Computed values

We ran r2SCAN on MgAg8Sn2 in Immm and found that its bandwidth of hyperbolic dispersion is 0.00 eV and its average interband dielectric loss factor ε″ over the 800–2500 nm band is 48.
We ran r2SCAN on C2 Pu1 W1 in Pnma and found that its Pu 6d PDOS per atom integrated over occupied states is 2.4, its Pu 5f PDOS per atom integrated over occupied states is 5.1, its occupied Pu 5f band centre relative to EF is -1.47 eV, its W 5d PDOS per atom integrated over occupied states is 4.5, its C 2p PDOS per atom integrated over occupied states is 3.1 and its occupied C 2p band centre relative to EF is -3.70 eV.
When Br5 Fe1 Tl1 in P-1 is calculated with r2SCAN+U+rVV10, the effective mass of electrons is 3.30 m₀.
When O8 Pa1 Rb1 V2 in P-3m1 is calculated with r2SCAN, the formation energy from the elements is -2.93 eV atom⁻¹.
When Sc3MnIr4 in P4/mmm is calculated with r2SCAN, the Sc 3d PDOS per atom integrated over occupied states is 1.9, the occupied Sc 3d band centre relative to EF is -2.82 eV, the Mn 3d PDOS per atom integrated over occupied states is 5.5, the occupied Mn 3d band centre relative to EF is -2.90 eV, the Ir 5d PDOS per atom integrated over occupied states is 8.1 and the occupied Ir 5d band centre relative to EF is -2.92 eV.
We ran r2SCAN on Hf1 Ir1 La1 in P4/nmm and found that its calculated electronic band gap Eg with SOC included is 0.00 eV.
When C3H6ClN3 in P21/c is calculated with r2SCAN+rVV10, the shortest H–N bond length is 1.03 Å, the shortest C–H bond length is 1.08 Å, the shortest C–N bond length is 1.33 Å and the shortest H–Cl bond length is 2.04 Å.
We ran r2SCAN on MnIrS3 in R-3 and found that its shortest Ir–S bond length is 2.36 Å and its shortest Mn–S bond length is 2.43 Å.
We ran r2SCAN on Au2 Ti1 Zn2 in Cmcm and found that its interband ε2 at 3 eV is 15 and its interband ε2 at 5 eV is 9.4.
We ran r2SCAN+U on YbNi2F8 in C2 and found that its electron effective mass me* at 8° from a is 24 m₀ and its effective electron mass in the b direction is 41 m₀.
We ran r2SCAN+rVV10 on Au1 Te2 Y1 in Cm and found that its average Bader charge of Y is 1.83 e, its average Bader charge of Au is -0.60 e and its average Bader charge of Te is -0.61 e.
We ran r2SCAN+rVV10 on ordered GeTe0.8S0.2 in Imm2 and found that its a-axis hole mass mh,a is 0.097 m₀, its hole mass parallel to the c-axis is 0.14 m₀ and its hole mass along the b-axis is 0.56 m₀.
When B1 Br3 Tl1 in P2_1/c is calculated with r2SCAN+rVV10, the average Bader charge of Tl is 0.73 e, the average Bader charge of B is 1.05 e and the average Bader charge of Br is -0.59 e.
We ran r2SCAN on Pt1 Rh1 Y2 in Pmc2_1 and found that its Y 4d PDOS per atom integrated over occupied states is 1.9, its occupied Y 4d band centre relative to EF is -2.51 eV, its Rh 4d PDOS per atom integrated over occupied states is 8.5, its occupied Rh 4d band centre relative to EF is -2.11 eV, its Pt 5d PDOS per atom integrated over occupied states is 9.0 and its occupied Pt 5d band centre relative to EF is -3.51 eV.
We ran r2SCAN+rVV10 on Ra3 S6 Sc2 in I4/mmm and found that its Sc 3d PDOS per atom integrated over occupied states is 1.7, its S 3p PDOS per atom integrated over occupied states is 5.1 and its barycentre of the filled part of the S 3p band referenced to the valence band edge Ev is -2.03 eV.
When Ag2 Sb1 Se3 in Cmc2_1 is calculated with r2SCAN+rVV10, the Ag 4d partial density of states at the Fermi level per eV per Ag atom is 0.31, the Sb 5s partial density of states at the Fermi level per eV per Sb atom is 0.23, the Sb 5p partial density of states at the Fermi level per eV per Sb atom is 0.16 and the Se 4p partial density of states at the Fermi level per eV per Se atom is 0.87.
When As1 O4 Ru1 in I4_1md is calculated with r2SCAN, the interband ε2 at 3 eV is 4.9 and the interband ε2 at 5 eV is 2.9.
We ran r2SCAN+U on Ag1 Br6 Pu1 Rb1 in P-31c and found that its total magnetic moment per atom is 0.44 μ_B/atom.
We ran r2SCAN on Ag1 Ga3 Hf2 in Cm and found that its Hf 5d PDOS per atom integrated over occupied states is 3.1, its occupied Hf 5d band centre relative to EF is -2.19 eV, its Ag 4d PDOS per atom integrated over occupied states is 9.6, its occupied Ag 4d band centre relative to EF is -5.88 eV, its Ga 4s PDOS per atom integrated over occupied states is 1.0 and its occupied Ga 4s band centre relative to EF is -7.39 eV.
When I4 K1 La1 in P2/m is calculated with r2SCAN + SOC, the valence-band spin splitting is 0.00 meV, the valence-band spin-splitting constant is 0.00 eV Å, the spin-splitting energy ΔE (CB) is 0.00 meV and the k-linear conduction-band spin-splitting coefficient is 0.00 eV Å.
We ran r2SCAN on Ag2 Nb4 O19 Se4 in P-1 and found that its elastic stiffness constant C24 is -2.8 GPa, its elastic stiffness constant C25 is -1.9 GPa, its elastic stiffness constant C26 is 25.3 GPa, its elastic stiffness constant C34 is -22.6 GPa, its elastic stiffness constant C35 is -3.2 GPa and its elastic stiffness constant C36 is 15.5 GPa.
When Ba1 Cu3 Sb2 in C2/m is calculated with r2SCAN, the bare conduction-electron plasma energy Ep is 3.08 eV, the minimum Drude plasma frequency over polarization directions is 1.96 eV, the energy of the lowest plasmon mode is 12.63 eV, the solar absorptivity of the opaque material is 54 %, the daylight transmittance of a 10 nm film is 32 % and the bandwidth of hyperbolic dispersion is 0.00 eV.
When La2RuPdN in P4/mmm is calculated with r2SCAN, the density of states at the Fermi energy is 0.38 per eV per atom.
When BaZnSiS4 in Fdd2 is calculated with r2SCAN+rVV10, the shortest Si–S bond length is 2.11 Å, the shortest Zn–S bond length is 2.28 Å and the shortest Ba–S bond length is 3.18 Å.
We ran r2SCAN+rVV10 on Ba3 Bi2 Pt1 Sr1 in Immm and found that its Sr-site Vzz is -2.80 ×10²¹ V/m², its EFG asymmetry parameter η at the Sr site is 0.30, its absolute value of eQV_zz/h at the strontium nucleus is 20.7 MHz, its highest Sr NQR frequency is 3.42 MHz, its Bi-site Vzz is -22.3 ×10²¹ V/m² and its EFG asymmetry parameter η at the Bi site is 0.83.
We ran r2SCAN+rVV10 on C14H14OSe in P-1 and found that its Pugh's ratio B/G is 2.22, its longitudinal wave speed cL is 3.50 km/s, its transverse elastic wave velocity vt is 1.86 km/s, its mean sound speed is 2.07 km/s, its Debye temperature is 291 K and its minimum phonon thermal conductivity is 0.89 W m⁻¹ K⁻¹.
We ran r2SCAN on Ca4Ag2Sn in R-3m and found that its Ag 4d PDOS per atom integrated over occupied states is 9.9, its occupied Ag 4d band centre relative to EF is -5.11 eV, its Sn 5s PDOS per atom integrated over occupied states is 1.7, its occupied Sn 5s band centre relative to EF is -7.26 eV, its Sn 5p PDOS per atom integrated over occupied states is 4.2 and its occupied Sn 5p band centre relative to EF is -1.85 eV.
When K2SeO4 in Fddd is calculated with r2SCAN, the effective electron mass in the a direction is 0.56 m₀, the effective electron mass in the b direction is 0.57 m₀ and the effective mass of electrons along the crystallographic c axis is 0.63 m₀.
We ran r2SCAN on Fe2 Ir1 Ni2 in C2/m and found that its lightness (L*) is 84, its CIELAB a* is 1, its colour coordinate b* is 3 and its C* value in CIELAB color space is 3.
We ran r2SCAN on Mn1 Rh4 V3 in Pmc2_1 and found that its V/N is 13.6 A^3/atom.
We ran r2SCAN+rVV10 on C19H17ClO2 in P-1 and found that its hull distance is 188 meV/atom, its atomisation energy per atom is 5.07 eV atom⁻¹ and its crystallographic density Dx is 1.42 g/cm3.
We ran r2SCAN+rVV10 shifted to the HSE06 gap on C6H16N2S4W in P-1 and found that its principal refractive index at 589 nm (17° from b) is 2.09, its principal refractive index at 589 nm (axis inclined 20° to c) is 2.11 and its principal refractive index at 589 nm (15° from a) is 2.15.